Computed values

| Compound | Symmetry | System | Theory | Result |
|---|---|---|---|---|
| Be$_2$MgP$_2$ | P$\bar{3}$m1, #164 | - | HSE06 with spin-orbit coupling where it matters, at 300 K | density-of-states mass of the holes in HSE06 0.70 mₑ |
| CdO$_4$Rb$_2$Sn | I$\bar{4}$, #82 | - | HSE06 with spin-orbit coupling where it matters, at 300 K | density-of-states mass of the holes in HSE06 2.40 mₑ |
| GeInSe | R$\bar{3}$m, #166 | - | HSE06 with spin-orbit coupling where it matters, at 300 K | density-of-states mass of the holes in HSE06 0.42 mₑ |
| arsenopyrite-type RhP2 | P21/c | - | HSE06 | density-of-states mass of the holes in HSE06 0.98 mₑ; complexity factor of the holes in HSE06 4.5; hole mass in HSE06, in the lightest direction 0.27 mₑ; hole mass in HSE06, in the heaviest direction 0.79 mₑ; least vertical distance from the holes' band to the next, near its edge, in HSE06 0.02 eV; assured complexity factor of the holes in HSE06 2.3 |
| Ga3BN4 | Cm | - | HSE06 | density-of-states mass of the holes in HSE06 1.07 mₑ; complexity factor of the holes in HSE06 1.7; hole mass in HSE06, in the lightest direction 0.34 mₑ; hole mass in HSE06, in the heaviest direction 2.14 mₑ; least vertical distance from the holes' band to the next, near its edge, in HSE06 0.16 eV; assured complexity factor of the holes in HSE06 1.7 |
| CdGe$_2$I$_6$ | P$\bar{3}$1m, #162 | - | HSE06 | density-of-states mass of the holes in HSE06 0.81 mₑ; complexity factor of the holes in HSE06 1.0; hole mass in HSE06, in the lightest direction 0.59 mₑ; hole mass in HSE06, in the heaviest direction 1.03 mₑ; least vertical distance from the holes' band to the next, near its edge, in HSE06 0.29 eV; assured complexity factor of the holes in HSE06 1.0 |
| Ga8O5(BO4)(BO3)3 | Cm | - | HSE06 with spin-orbit coupling where it matters, at 300 K | density-of-states mass of the holes in HSE06 16.28 mₑ |
| GeHg$_2$Se$_4$ | I$\bar{4}$, #82 | carriers: holes | HSE06 with spin-orbit coupling where it matters, at 300 K | density-of-states mass of the holes in HSE06 0.61 mₑ |
| Hf3SnO8 | P2 | carriers: holes | HSE06 with spin-orbit coupling where it matters, at 300 K | density-of-states mass of the holes in HSE06 5.76 mₑ |
| ClHg$_3$I$_2$Sb | Pm, #6 | - | HSE06 | density-of-states mass of the holes in HSE06 0.59 mₑ; density-of-states mass of the electrons in HSE06 0.23 mₑ; complexity factor of the holes in HSE06 2.8; hole mass in HSE06, in the lightest direction 0.11 mₑ; hole mass in HSE06, in the heaviest direction 3.14 mₑ; least vertical distance from the holes' band to the next, near its edge, in HSE06 0.29 eV |
| AlN | F$\bar{4}$3m, #216 | carriers: holes | HSE06 with spin-orbit coupling where it matters, at 300 K | density-of-states mass of the holes in HSE06 7.09 mₑ |
| CdGaON | Pca21 | carriers: holes | HSE06 with spin-orbit coupling where it matters, at 300 K | density-of-states mass of the holes in HSE06 1.83 mₑ |
| Ag$_2$BGaO$_4$ | I$\bar{4}$, #82 | - | HSE06 with spin-orbit coupling where it matters, at 300 K | density-of-states mass of the holes in HSE06 8.23 mₑ |
| Al$_3$CuP$_2$Se$_2$ | P$\bar{4}$m2, #115 | - | HSE06 with spin-orbit coupling where it matters, at 300 K | density-of-states mass of the holes in HSE06 1.30 mₑ |
| AsNb$_2$S$_{10}$ | P2$_1$2$_1$2, #18 | - | HSE06 | density-of-states mass of the holes in HSE06 5.82 mₑ; complexity factor of the holes in HSE06 2.8; hole mass in HSE06, in the lightest direction 1.52 mₑ; least vertical distance from the holes' band to the next, near its edge, in HSE06 0.00 eV; assured complexity factor of the holes in HSE06 2.7; assured density-of-states mass of the holes in HSE06 4.61 mₑ |
| AuPSi | R3m, #160 | - | HSE06 with spin-orbit coupling where it matters, at 300 K | density-of-states mass of the holes in HSE06 7.11 mₑ |
| TiSn4O10 | P-1 | - | HSE06 with spin-orbit coupling where it matters, at 300 K | density-of-states mass of the holes in HSE06 1.60 mₑ |
| NaGaTe2 | I4/mcm | - | HSE06 with spin-orbit coupling where it matters, at 300 K | density-of-states mass of the holes in HSE06 1.42 mₑ |
| ThPtSn | F-43m | - | HSE06 | density-of-states mass of the holes in HSE06 1.22 mₑ; complexity factor of the holes in HSE06 4.0; hole mass in HSE06, in the lightest direction 0.49 mₑ; hole mass in HSE06, in the heaviest direction 0.49 mₑ; least vertical distance from the holes' band to the next, near its edge, in HSE06 0.00 eV; assured complexity factor of the holes in HSE06 1.9 |